Calculated properties

Within transition-state theory on HSE06-D3(BJ)//r2SCAN+rVV10, the reaction [CH3O3S]* + MoCl5 → Cl* + [CH3O3S]MoCl4 at a full inhibitor layer of methanesulfonic acid (bound by MeSO3H + NH2* → CH3SO3* + NH3; 3.4 per nm²) on amorphous Si3N4, surface groups: 4.3 NH2/nm² + 4.3 NH/nm² (lateral cell area 1.16 nm², under 10 Pa of gas) (remark: not checked against measurements; its edge-sharing tetrahedra may be unusually reactive; one patch of a glass that a learned potential made; the slab has a lower form; with estimated vibrations) is found to have a log10 of the surface reaction rate constant relative to the adsorbed state, k in s⁻¹, T = 400 °C of -4.6.
Within transition-state theory on HSE06-D3(BJ)//r2SCAN+rVV10, the reaction [C5H7O2]* + Hf(NMe2)4 → NMe2* + [C5H7O2]Hf(NMe2)3* (Hf(NMe2)4 = tetrakis(dimethylamido)hafnium) at a full inhibitor layer of acetylacetone (enol) (bound by Hacac + OH* → C5H7O2* + H2O; 3.3 per nm²), less one molecule per cell, on amorphous HfO2 with 6.7 OH/nm² (lateral cell area 1.19 nm², under 10 Pa of gas) (remark: not checked against measurements; from a constrained structure, not a true saddle; one patch of a glass that a learned potential made; the constraint may raise the top; with estimated vibrations) is found to have a log10 of the surface reaction rate constant relative to the adsorbed state, k in s⁻¹, T = 250 °C of -10.6.
The reaction O-[C4H12NSi]* + Hf(NO3)4 → O-Hf(NO3)3* + [C4H12NSi]NO3 at a full inhibitor layer of bis(dimethylamino)dimethylsilane (bound by SiMe2(NMe2)2 + H* → SiC4H12N* + C2H7N; 2.1 per nm²) on amorphous SiO2 with 4.1 OH/nm² (lateral cell area 1.45 nm², under 10 Pa of gas) was studied in transition-state theory on rev-vdW-DF2//r2SCAN+rVV10 (remark: not checked against measurements; one patch of a glass that a learned potential made; the slab has a lower form; with estimated vibrations), where its log10 of the surface reaction rate constant relative to the adsorbed state, k in s⁻¹, T = 250 °C equals -12.1.
Within transition-state theory on rev-vdW-DF2//r2SCAN+rVV10, the reaction Ru(dmbd)(CO)3 → Ru(dmbd)(CO)2* + CO* (Ru(dmbd)(CO)3 = tricarbonyl(2,3-dimethylbutadiene)ruthenium) at a full inhibitor layer of bis(dimethylamino)dimethylsilane (bound by SiMe2(NMe2)2 → SiC6H17N2* + ½ H2; 1.9 per nm²) on bare Ru(0001) surface (lateral cell area 1.57 nm², under 10 Pa of gas) (remark: not checked against measurements; from a constrained structure, not a true saddle; the inhibitors move aside, over an unknown barrier; the top may be a constrained point on the way into the layer; with estimated vibrations) is found to have a log10 of the surface reaction rate constant relative to the adsorbed state, k in s⁻¹, T = 250 °C of -2.0.
The reaction [C4H10O3P]* + Ru(dmbd)(CO)3 → [C4H10O3P]Ru(dmbd)(CO)2* + CO (Ru(dmbd)(CO)3 = tricarbonyl(2,3-dimethylbutadiene)ruthenium) at a full inhibitor layer of butylphosphonic acid (bound by BuPO3H2 → PC4H10O3* + ½ H2; 5.4 per nm²), less one molecule per cell, on bare Cu(111) surface (lateral cell area 1.48 nm², under 10 Pa of gas) was studied in transition-state theory on rev-vdW-DF2//r2SCAN+rVV10 (remark: not checked against measurements; from a constrained structure, not a true saddle; the reference layer relaxed to a lower form; with estimated vibrations), where its log10 of the surface reaction rate constant relative to the adsorbed state, k in s⁻¹, T = 250 °C equals -23.8.
The reaction Mo(MeCp)(CO)2(NO) → Mo(MeCp)(CO)(NO)* + CO (Mo(MeCp)(CO)2(NO) = dicarbonyl(methylcyclopentadienyl)(nitrosyl)molybdenum) on TiN(111) with θ(O) = 1 at the next N sites and θ(H) = 1/3 on top of the O (lateral cell area 0.93 nm², under 10 Pa of gas) was studied in transition-state theory on rev-vdW-DF2//r2SCAN+rVV10 (remark: this method missed its lab check on sticking probabilities; with estimated vibrations), where its log10 of the surface reaction rate constant relative to the adsorbed state, k in s⁻¹, T = 250 °C equals -4.7.
The reaction HfCp(NMe2)3 → Hf(C5H5)(NMe2)2* + NMe2* (HfCp(NMe2)3 = (cyclopentadienyl)tris(dimethylamido)hafnium) at a full inhibitor layer of butanal (bound by butanal → C4H7O* + ½ H2; 4.0 per nm²) on bare W(110) surface (lateral cell area 1.48 nm², under 10 Pa of gas) was studied in transition-state theory on rev-vdW-DF2//r2SCAN+rVV10 (remark: not checked against measurements; from a constrained structure, not a true saddle; the inhibitors move aside, over an unknown barrier; with estimated vibrations), where its log10 of the surface reaction rate constant relative to the adsorbed state, k in s⁻¹, T = 250 °C equals -28.0.
Within transition-state theory on ωB97M-V//r2SCAN+rVV10, the reaction [C2H3O2]H* + Ru(EtCp)2 → [C2H3O2]Ru(EtCp)* + EtCpH (Ru(EtCp)2 = bis(ethylcyclopentadienyl)ruthenium) at a full inhibitor layer of acetic acid (bound by AcOH + OH* → C2H3O2* + H2O; 3.9 per nm²), less one molecule per cell, on amorphous Ta2O5 with 4.7 OH/nm² (lateral cell area 1.27 nm², under 10 Pa of gas) (remark: not checked against measurements; from a constrained structure, not a true saddle; one patch of a glass that a learned potential made; the slab has a lower form; with estimated vibrations) is found to have a log10 of the surface reaction rate constant relative to the adsorbed state, k in s⁻¹, T = 250 °C of -13.0.